{"compound": "P jump across Si(II)-O-Si(IV) bridge no. 29 (bond angle 160°) in model B of the SiO2/Si(001) interface carrying a total charge of +1", "method": "DFT-HSE06", "formation energy relative to the atom in crystalline Si and a host with the same charge [eV]": 3.35, "energy change in the hop [eV]": 0.442, "migration barrier [eV]": 1.40}
{"compound": "hydrogen migration along Zn-Si³⁺-O with zinc in place of Si⁰ in model H of the Si(110)/SiO2 interface (entry 52: Si-Si distance 2.31 Å, Si-O-Si angle 146°) at an applied strain of -2.0% and a net charge of +1", "method": "PET-MAD (a learned potential)", "formation energy relative to the atom in crystalline Si and a host with the same charge [eV]": -1.56, "energy change in the hop [eV]": 1.29}